* Ge9C (space group #8), neutral Ge_i, 30-atom host supercell: HSE03 density of states within about 0.4 eV of the Fermi level 0.101 states/eV per atom
* ZrCrGe (space group #157): LDA density of states within about 0.4 eV of the Fermi level 0.682 states/eV per atom, spin polarisation near the Fermi level -2.65 %, largest spin moment on one atom 2.252 μB
* LuAuAl (space group #157), neutral Al_i, 27-atom host supercell: r²SCAN density of states within about 0.4 eV of the Fermi level 0.313 states/eV per atom
* Ti5Ge3N (space group #193), S_N, 1 of 4 replaced: GGA-PBEsol (remark: doubtful: the average over energy may be far from the value at the Fermi level itself, and can even change the other way) density of states within about 0.4 eV of the Fermi level 0.585 states/eV per atom